Calculated properties

We ran WC on RbNa2Au3BiSb (R3m, no. 160) (remark: doubtful: it includes the strain energy of another functional's geometry) and found that its formation energy referenced to the R-3m phases of RbNa2Au3Bi2 and RbNa2Au3Sb2 is 1.201 meV/atom.